Within optB86b-vdW, a (11-20) slab of AsPd2Te (P-6m2) (4.0 Å film) (remark: doubtful: it includes the strain energy of another functional's geometry) is found to have a γ_surf of 0.64 J m⁻². The (010) surface of In2AlSb3 (Imm2) (13.5 Å film) was studied in HSE06, where its γ_surf equals 0.44 J m⁻². The (100) surface of MgHfZn (P4/nmm) (8.0 Å film) was studied in MACE-MPA-0 (machine-learned potential), where its γ_surf equals 1.24 J m⁻². Within HISS, the (001) surface of FeCo4Ni8 (C2/m) (10.1 Å film) (remark: doubtful: it includes the strain energy of another functional's geometry) is found to have a γ_surf of 1.31 J m⁻².